Relaxed structures from a DFT study of the reaction O-SiH2(NMe2)* + O3 → O-SiH(NMe2)(OOOH)* (oxidant's insertion; following O-H* + SiH2(NMe2)2 → O-SiH2(NMe2)* + HNMe2; the grafted Si is bonded to one O of the surface) on α-cristobalite SiO2(101) with 4.9 single silanols per nm²

They can include metastable forms and reference structures, such as a clean host or a free molecule. Learned potentials proposed many of the starting structures, and made any amorphous part.

A slab (C2H23NO67Si33), relaxed in r2SCAN+rVV10 with the first 40 atoms held:
126
Lattice="12.8567 0 0 -2.0524 12.6918 0 0 0 25" pbc="T T F"
H 7.08 2.814 6
H 3.353 5.987 6
H -0.375 9.16 6
H 8.755 12.333 6
H 1.73 0.184 6.474
H 10.859 3.357 6.474
H 7.132 6.53 6.474
H 3.405 9.703 6.474
O 5.86 1.102 7.332
O 2.133 4.275 7.332
O 11.262 7.448 7.332
O 7.535 10.621 7.332
Si 6.589 2.542 7.355
Si 2.862 5.715 7.355
Si -0.866 8.888 7.355
Si 8.264 12.061 7.355
Si 2.254 0.294 7.843
O 9.266 0.518 7.774
Si 11.383 3.467 7.843
O 5.539 3.691 7.774
Si 7.656 6.64 7.843
O 1.812 6.864 7.774
Si 3.929 9.813 7.843
O 10.942 10.037 7.774
O 0 2.816 7.898
O 9.129 5.989 7.898
O 5.402 9.162 7.898
O 1.675 12.335 7.898
Si 5.232 0.017 8.345
O 2.383 1.84 8.29
Si 1.505 3.19 8.345
O 11.512 5.013 8.29
Si 10.634 6.363 8.345
O 7.785 8.186 8.29
Si 6.907 9.536 8.345
O 4.058 11.358 8.29
O 7.806 2.577 8.414
O 4.078 5.75 8.414
O 0.351 8.923 8.414
O 9.48 12.096 8.414
Si 9.109 1.721 8.854
O 10.409 2.677 8.863
Si 5.378 4.892 8.853
O 6.679 5.848 8.863
Si 1.649 8.063 8.851
O 2.95 9.022 8.865
Si 10.778 11.238 8.851
O -0.773 12.19 8.866
O 5.212 0.645 9.838
O 1.524 3.847 9.814
O 10.669 7.019 9.815
O 6.938 10.16 9.83
O 5.194 4.307 10.347
O 1.452 7.479 10.344
O 10.565 10.664 10.346
O 8.943 1.164 10.362
O 0.117 2.161 11.244
O 9.193 5.367 11.21
Si 9.985 6.778 11.249
Si 4.585 0.448 11.31
Si 0.861 3.599 11.256
O 5.429 8.58 11.297
Si 6.262 9.966 11.279
O 1.722 11.734 11.346
O -0.186 4.786 11.585
O 8.969 7.989 11.573
O 5.295 11.227 11.559
O 3.596 1.666 11.69
Si 9.428 1.4 11.892
Si 5.68 4.561 11.873
Si 1.93 7.672 11.878
Si 11.052 10.86 11.876
O 7.147 3.94 12.129
O 3.401 7.061 12.113
O -0.34 10.211 12.084
O 10.895 0.785 12.159
O 5.811 6.136 12.191
O 9.541 2.969 12.256
O 2.034 9.241 12.26
O -1.657 12.421 12.259
O 5.773 0.445 12.407
Si 12.453 1.127 12.387
O 2.026 3.666 12.37
Si 8.689 4.335 12.361
O 11.139 6.787 12.383
Si 4.936 7.48 12.387
O 7.42 9.955 12.41
Si 1.195 10.61 12.376
Si -0.406 5.908 12.735
Si 8.741 9.083 12.747
Si 5.069 12.308 12.742
O 8.372 0.635 12.847
Si 3.346 2.835 12.797
O 0.875 6.893 12.828
O 10.005 10.093 12.843
O 4.629 3.817 12.851
O -0.152 1.8 13.849
O 8.911 5.051 13.812
O 5.079 8.061 13.891
O 1.424 11.266 13.861
O 4.86 11.528 14.121
H 0.763 1.798 14.167
O 2.94 2.237 14.244
H 9.809 4.995 14.167
O -0.765 5.193 14.153
H 8.658 7.379 14.197
O 8.457 8.323 14.156
H 5.945 8.354 14.202
H -0.358 4.34 14.341
H 2.575 12.641 14.549
H 1.299 10.7 14.628
H 3.589 1.775 14.805
H 7.364 11.878 15.017
O 4.871 0.595 15.245
H 8.361 10.506 15.529
Si 4.802 10.902 15.611
H 3.799 9.832 15.702
C 7.535 11.161 15.821
N 6.338 10.368 16.064
O 2.906 12.431 16.388
O 4.315 12.146 16.637
H 7.839 11.715 16.718
H 7.324 8.662 16.771
C 6.517 9.337 17.074
H 5.604 8.751 17.182
H 6.774 9.761 18.052

A slab (C2H23NO67Si33), relaxed in r2SCAN+rVV10 with the first 40 atoms held:
126
Lattice="12.8567 0 0 -2.0524 12.6918 0 0 0 25" pbc="T T F"
H 7.08 2.814 6
H 3.353 5.987 6
H -0.375 9.16 6
H 8.755 12.333 6
H 1.73 0.184 6.474
H 10.859 3.357 6.474
H 7.132 6.53 6.474
H 3.405 9.703 6.474
O 5.86 1.102 7.332
O 2.133 4.275 7.332
O 11.262 7.448 7.332
O 7.535 10.621 7.332
Si 6.589 2.542 7.355
Si 2.862 5.715 7.355
Si -0.866 8.888 7.355
Si 8.264 12.061 7.355
Si 2.254 0.294 7.843
O 9.266 0.518 7.774
Si 11.383 3.467 7.843
O 5.539 3.691 7.774
Si 7.656 6.64 7.843
O 1.812 6.864 7.774
Si 3.929 9.813 7.843
O 10.942 10.037 7.774
O 0 2.816 7.898
O 9.129 5.989 7.898
O 5.402 9.162 7.898
O 1.675 12.335 7.898
Si 5.232 0.017 8.345
O 2.383 1.84 8.29
Si 1.505 3.19 8.345
O 11.512 5.013 8.29
Si 10.634 6.363 8.345
O 7.785 8.186 8.29
Si 6.907 9.536 8.345
O 4.058 11.358 8.29
O 7.806 2.577 8.414
O 4.078 5.75 8.414
O 0.351 8.923 8.414
O 9.48 12.096 8.414
Si 9.111 1.722 8.842
Si 10.776 11.237 8.849
O 10.407 2.682 8.864
Si 5.378 4.89 8.855
O 6.679 5.849 8.863
Si 1.65 8.064 8.856
O 2.952 9.021 8.863
O -0.774 12.189 8.865
O 5.218 0.628 9.845
O 1.532 3.865 9.804
O 10.657 7.014 9.821
O 6.917 10.171 9.829
O 8.965 1.131 10.337
O 5.215 4.292 10.35
O 10.535 10.663 10.337
O 1.469 7.485 10.354
O 0.156 2.17 11.238
Si 4.6 0.432 11.326
Si 0.885 3.615 11.252
O 9.171 5.4 11.251
Si 9.988 6.797 11.265
O 5.467 8.555 11.304
Si 6.266 9.957 11.286
O 1.78 11.707 11.407
O -0.174 4.79 11.587
O 8.991 8.017 11.607
O 5.273 11.191 11.616
O 3.605 1.653 11.682
Si 9.488 1.398 11.843
Si 11.084 10.856 11.848
Si 5.697 4.53 11.88
Si 1.95 7.688 11.891
O -0.321 10.176 11.975
O 10.945 0.782 12.132
O 3.42 7.067 12.126
O 9.588 2.971 12.175
O 7.166 3.909 12.158
O 5.824 6.104 12.196
O -1.603 12.419 12.216
O 2.062 9.248 12.278
O 5.811 0.478 12.409
Si 12.507 1.118 12.369
O 2.061 3.693 12.352
Si 8.711 4.314 12.363
O 11.148 6.787 12.394
Si 4.961 7.457 12.394
O 7.441 9.998 12.398
Si 1.175 10.593 12.426
Si -0.387 5.916 12.734
Si 5.104 12.344 12.729
O 8.424 0.655 12.809
Si 3.349 2.815 12.793
O 0.893 6.892 12.83
Si 8.761 9.138 12.755
O 10.039 10.121 12.846
O 4.654 3.778 12.861
O -0.104 1.775 13.839
O 8.965 4.918 13.858
O 5.159 8.035 13.896
O 1.096 11.122 13.942
H 0.82 1.784 14.141
H 9.896 4.953 14.124
O -0.757 5.19 14.149
O 2.912 2.212 14.223
H 6.07 8.121 14.202
O 8.404 8.43 14.18
O 4.977 11.697 14.212
H -0.315 4.355 14.342
H 8.857 7.609 14.397
H 1.828 11.515 14.435
H 3.489 1.572 14.707
H 6.893 1.638 14.734
H 7.359 11.615 15.154
O 4.437 0.396 15.398
H 8.289 2.456 15.473
Si 5.927 11.734 15.521
C 7.408 1.834 15.67
N 7.786 0.606 16.326
H 6.734 2.403 16.321
H 5.55 10.709 16.508
O 4.922 0.797 16.573
O 5.808 0.024 17.079
H 9.465 1.247 17.413
C 8.485 0.785 17.584
H 6.579 12.515 18.076
H 7.903 1.43 18.244

A slab (C2H23NO67Si33), relaxed in r2SCAN+rVV10 with the first 40 atoms held:
126
Lattice="12.8567 0 0 -2.0524 12.6918 0 0 0 25" pbc="T T F"
H 7.08 2.814 6
H 3.353 5.987 6
H -0.375 9.16 6
H 8.755 12.333 6
H 1.73 0.184 6.474
H 10.859 3.357 6.474
H 7.132 6.53 6.474
H 3.405 9.703 6.474
O 5.86 1.102 7.332
O 2.133 4.275 7.332
O 11.262 7.448 7.332
O 7.535 10.621 7.332
Si 6.589 2.542 7.355
Si 2.862 5.715 7.355
Si -0.866 8.888 7.355
Si 8.264 12.061 7.355
Si 2.254 0.294 7.843
O 9.266 0.518 7.774
Si 11.383 3.467 7.843
O 5.539 3.691 7.774
Si 7.656 6.64 7.843
O 1.812 6.864 7.774
Si 3.929 9.813 7.843
O 10.942 10.037 7.774
O 0 2.816 7.898
O 9.129 5.989 7.898
O 5.402 9.162 7.898
O 1.675 12.335 7.898
Si 5.232 0.017 8.345
O 2.383 1.84 8.29
Si 1.505 3.19 8.345
O 11.512 5.013 8.29
Si 10.634 6.363 8.345
O 7.785 8.186 8.29
Si 6.907 9.536 8.345
O 4.058 11.358 8.29
O 7.806 2.577 8.414
O 4.078 5.75 8.414
O 0.351 8.923 8.414
O 9.48 12.096 8.414
Si 9.11 1.722 8.85
Si 10.774 11.236 8.849
O 10.409 2.679 8.863
Si 5.378 4.892 8.851
O 6.679 5.85 8.862
Si 1.65 8.064 8.857
O 2.952 9.021 8.863
O -0.774 12.186 8.867
O 5.226 0.619 9.844
O 1.533 3.837 9.822
O 10.68 7.024 9.812
O 6.919 10.17 9.831
O 5.206 4.301 10.343
O 10.511 10.657 10.332
O 8.954 1.161 10.358
O 1.469 7.488 10.355
O 9.194 5.369 11.19
Si 9.994 6.775 11.24
Si 4.595 0.435 11.318
O 0.137 2.15 11.256
Si 0.883 3.588 11.272
O 5.425 8.589 11.299
Si 6.257 9.975 11.286
O 1.755 11.721 11.412
O 3.611 1.674 11.638
O -0.163 4.776 11.603
O 8.971 7.98 11.563
O 5.299 11.232 11.614
Si 11.056 10.831 11.845
Si 9.457 1.412 11.878
Si 5.69 4.556 11.868
Si 1.934 7.699 11.896
O -0.344 10.162 11.95
O 7.161 3.943 12.133
O 3.403 7.079 12.149
O 10.913 0.782 12.155
O 9.571 2.982 12.232
O 5.814 6.135 12.178
O -1.645 12.39 12.234
Si 8.705 4.339 12.346
O 2.042 9.26 12.281
O 5.79 0.486 12.413
Si 12.478 1.099 12.384
O 2.04 3.641 12.398
O 11.139 6.774 12.38
Si 4.943 7.481 12.387
O 7.429 9.957 12.406
Si 1.142 10.599 12.418
Si -0.395 5.911 12.738
Si 8.748 9.079 12.728
O 8.397 0.672 12.846
Si 3.374 2.805 12.782
O 4.642 3.81 12.844
O 0.877 6.9 12.831
O 10.018 10.073 12.839
Si 5.084 12.359 12.754
O 8.943 5.051 13.798
O -0.125 1.742 13.859
O 5.162 8.059 13.891
O 1.033 11.116 13.935
H 9.853 5.008 14.127
H 6.081 8.216 14.146
O 8.428 8.31 14.135
H 0.789 1.711 14.178
O 3.038 2.139 14.217
O -0.768 5.202 14.159
H 8.698 7.383 14.185
O 4.917 11.656 14.183
H -0.331 4.369 14.368
H 1.719 11.613 14.409
H 3.679 1.52 14.621
H 7.402 11.828 15.07
O 4.615 0.172 15.404
H 8.332 10.378 15.518
Si 4.759 11.05 15.662
H 3.753 9.985 15.762
C 7.54 11.062 15.833
N 6.313 10.326 16.045
H 7.197 8.502 16.519
O 4.086 0.252 16.642
H 4.591 12.123 16.678
H 7.871 11.544 16.763
C 6.43 9.18 16.912
H 5.481 8.649 16.972
O 2.16 11.897 17.338
H 6.744 9.475 17.922

A slab (C2H23NO67Si33), relaxed in r2SCAN+rVV10 with the first 40 atoms held:
126
Lattice="12.8567 0 0 -2.0524 12.6918 0 0 0 25" pbc="T T F"
H 7.08 2.814 6
H 3.353 5.987 6
H -0.375 9.16 6
H 8.755 12.333 6
H 1.73 0.184 6.474
H 10.859 3.357 6.474
H 7.132 6.53 6.474
H 3.405 9.703 6.474
O 5.86 1.102 7.332
O 2.133 4.275 7.332
O 11.262 7.448 7.332
O 7.535 10.621 7.332
Si 6.589 2.542 7.355
Si 2.862 5.715 7.355
Si -0.866 8.888 7.355
Si 8.264 12.061 7.355
Si 2.254 0.294 7.843
O 9.266 0.518 7.774
Si 11.383 3.467 7.843
O 5.539 3.691 7.774
Si 7.656 6.64 7.843
O 1.812 6.864 7.774
Si 3.929 9.813 7.843
O 10.942 10.037 7.774
O 0 2.816 7.898
O 9.129 5.989 7.898
O 5.402 9.162 7.898
O 1.675 12.335 7.898
Si 5.232 0.017 8.345
O 2.383 1.84 8.29
Si 1.505 3.19 8.345
O 11.512 5.013 8.29
Si 10.634 6.363 8.345
O 7.785 8.186 8.29
Si 6.907 9.536 8.345
O 4.058 11.358 8.29
O 7.806 2.577 8.414
O 4.078 5.75 8.414
O 0.351 8.923 8.414
O 9.48 12.096 8.414
Si 9.108 1.721 8.845
Si 10.775 11.238 8.849
O 10.408 2.678 8.864
Si 5.378 4.891 8.854
O 6.679 5.848 8.864
Si 1.649 8.065 8.858
O 2.953 9.02 8.864
O -0.774 12.188 8.866
O 5.26 0.642 9.831
O 1.542 3.829 9.825
O 10.671 7.017 9.817
O 6.901 10.169 9.833
O 8.936 1.136 10.339
O 10.524 10.671 10.338
O 5.207 4.298 10.351
O 1.455 7.504 10.361
O 0.159 2.117 11.245
O 9.221 5.343 11.207
Si 4.627 0.401 11.291
Si 0.907 3.554 11.277
Si 10.009 6.757 11.257
O 5.513 8.516 11.322
Si 6.291 9.932 11.308
O 1.805 11.672 11.312
O 3.596 1.601 11.619
O -0.139 4.733 11.631
O 8.991 7.951 11.617
O 5.286 11.136 11.696
Si 11.088 10.824 11.845
Si 9.461 1.363 11.851
Si 5.702 4.514 11.88
Si 1.947 7.679 11.899
O -0.299 10.176 11.926
O 10.924 0.73 12.084
O 7.179 3.903 12.125
O 3.422 7.057 12.09
O 9.586 2.932 12.214
O 5.808 6.075 12.247
Si 8.728 4.294 12.341
O 2.048 9.23 12.333
O -1.612 12.38 12.27
O 5.815 0.458 12.391
Si 12.473 1.073 12.365
O 2.073 3.581 12.399
O 11.173 6.747 12.379
Si 4.955 7.442 12.409
O 7.492 9.969 12.389
Si 1.198 10.599 12.373
O 8.414 0.623 12.828
Si 3.397 2.723 12.772
Si -0.37 5.881 12.751
O 0.91 6.859 12.837
Si 8.785 9.079 12.764
O 10.08 10.045 12.842
Si 5.093 12.31 12.786
O 4.674 3.717 12.851
O -0.197 1.742 13.841
O 8.962 4.952 13.817
O 5.08 8.026 13.91
O 1.265 11.196 13.875
H 1.103 12.133 14.026
H 9.883 4.963 14.118
H 0.686 1.665 14.225
O 3.124 1.92 14.152
O -0.758 5.186 14.175
H 5.958 8.239 14.243
O 8.438 8.378 14.188
H 8.777 7.491 14.346
O 4.898 11.717 14.275
H -0.332 4.35 14.391
H 6.121 2.241 14.504
H 7.805 2.752 14.753
H 3.475 2.173 15.03
C 6.9 2.394 15.251
H 4.912 0.073 15.368
Si 4.25 12.388 15.626
H 6.568 3.187 15.938
N 7.174 1.182 15.978
H 9.269 1.183 16.036
C 8.415 1.189 16.724
O 3.824 2.125 16.733
H 4.481 11.477 16.756
H 8.472 2.088 17.343
O 4.942 2.467 17.338
H 8.473 0.314 17.368
O 5.716 1.488 17.664

A slab (C2H23NO67Si33), relaxed in r2SCAN+rVV10 with the first 40 atoms held:
126
Lattice="12.8567 0 0 -2.0524 12.6918 0 0 0 25" pbc="T T F"
H 7.08 2.814 6
H 3.353 5.987 6
H -0.375 9.16 6
H 8.755 12.333 6
H 1.73 0.184 6.474
H 10.859 3.357 6.474
H 7.132 6.53 6.474
H 3.405 9.703 6.474
O 5.86 1.102 7.332
O 2.133 4.275 7.332
O 11.262 7.448 7.332
O 7.535 10.621 7.332
Si 6.589 2.542 7.355
Si 2.862 5.715 7.355
Si -0.866 8.888 7.355
Si 8.264 12.061 7.355
Si 2.254 0.294 7.843
O 9.266 0.518 7.774
Si 11.383 3.467 7.843
O 5.539 3.691 7.774
Si 7.656 6.64 7.843
O 1.812 6.864 7.774
Si 3.929 9.813 7.843
O 10.942 10.037 7.774
O 0 2.816 7.898
O 9.129 5.989 7.898
O 5.402 9.162 7.898
O 1.675 12.335 7.898
Si 5.232 0.017 8.345
O 2.383 1.84 8.29
Si 1.505 3.19 8.345
O 11.512 5.013 8.29
Si 10.634 6.363 8.345
O 7.785 8.186 8.29
Si 6.907 9.536 8.345
O 4.058 11.358 8.29
O 7.806 2.577 8.414
O 4.078 5.75 8.414
O 0.351 8.923 8.414
O 9.48 12.096 8.414
Si 9.108 1.722 8.848
O 10.408 2.678 8.863
Si 5.376 4.889 8.854
O 6.678 5.846 8.865
Si 1.651 8.069 8.861
O 2.957 9.018 8.863
Si 10.776 11.237 8.851
O -0.775 12.189 8.866
O 5.281 0.649 9.825
O 1.53 3.825 9.827
O 10.663 7.006 9.822
O 6.904 10.164 9.832
O 8.939 1.151 10.349
O 5.179 4.288 10.342
O 10.53 10.669 10.341
O 1.464 7.547 10.383
O 0.074 2.156 11.242
O 9.169 5.358 11.215
O 1.774 11.643 11.2
Si 4.594 0.375 11.253
Si 0.867 3.571 11.271
Si 9.978 6.762 11.256
O 5.487 8.512 11.309
Si 6.264 9.933 11.292
O 3.557 1.576 11.558
O -0.143 4.782 11.611
O 8.973 7.976 11.593
O 5.255 11.146 11.64
Si 9.407 1.389 11.879
Si 5.643 4.488 11.881
Si 1.917 7.737 11.931
Si 11.051 10.853 11.862
O -0.332 10.229 12.004
O 7.128 3.902 12.125
O 10.865 0.763 12.172
O 9.529 2.956 12.244
O 5.737 6.054 12.244
O 3.386 7.12 12.174
O -1.679 12.416 12.258
O 5.736 0.407 12.402
Si 12.423 1.114 12.383
O 2.028 3.564 12.398
Si 8.666 4.316 12.356
O 11.132 6.752 12.391
Si 4.945 7.449 12.414
O 2.014 9.287 12.39
O 7.449 9.969 12.391
Si 1.178 10.675 12.369
Si 3.34 2.673 12.731
O 8.338 0.626 12.818
O 4.61 3.673 12.829
Si -0.395 5.906 12.752
Si 8.751 9.085 12.756
O 10.035 10.066 12.846
Si 5.039 12.29 12.76
O 0.861 6.918 12.85
O -0.185 1.786 13.849
O 8.883 5.014 13.817
O 1.247 11.504 13.754
O 5.169 8.04 13.908
H 3.184 0.922 14.089
O 3.018 1.879 14.119
H 0.732 1.764 14.159
H 9.784 4.967 14.164
O -0.742 5.181 14.17
H 8.677 7.411 14.239
H 6.079 8.212 14.183
O 8.404 8.332 14.158
O 4.88 11.597 14.205
H -0.379 4.301 14.318
H 1.908 11.292 14.503
O 7.883 11.253 15.027
O 8.266 12.458 15.049
H 3.543 9.207 15.08
O 9.502 0.628 15.492
H 1.859 9.133 15.623
Si 4.316 11.836 15.713
C 2.846 9.55 15.845
N 2.774 11.02 15.847
H 6.1 0.578 15.971
H 0.856 11.104 16.694
H 5.29 11.267 16.672
H 3.173 9.162 16.817
H 1.791 12.601 16.836
C 1.854 11.512 16.878
H 2.162 11.215 17.887
